Calculated properties

[HSE06+D3(BJ)] an S vacancy near the interface of amorphous HfO2 on monolayer WS2, 1.5 Å into the monolayer WS2 from interface 2, at a site bonded to 3 W (remark: one site in one model; one charge is only metastable; this method missed its lab check): trap energy above the valence band of 1L WS₂, -1/-2 transition = 2.17 eV, transition level below conduction band of monolayer WS2 (-1/-2) = -0.10 eV, E_t − E_v (-1/-2), a-HfO₂ = 3.52 eV, thermodynamic transition level (-1/-2), energy below the conduction band minimum of amorphous HfO₂ = 2.03 eV